Simulation summary

[HSE06 hybrid DFT] La2PdCu3 (space group Fmmm): D(E) averaged from about 0.4 eV below to about 0.4 eV above EF = 0.502 states/eV per atom
[PET-OMat-S (machine-learned potential)] V3Cu2 (space group I4/mmm), (001) surface, 20.6 Å film: surface energy = 1.93 J m⁻²
[r2SCAN+rVV10] Sr2TaNbO6 (space group P4/mmm), neutral native tantalum interstitial (Ta_i), 30-atom cell, from the pure elements: E_f = 7.98 eV
[DFT (PBEsol)] Hf2TiN3 (space group P21/m), Zr substituting for Hf (site 1 of 2), 12.5% Zr: D(E) averaged from about 0.4 eV below to about 0.4 eV above EF = 0.357 states/eV per atom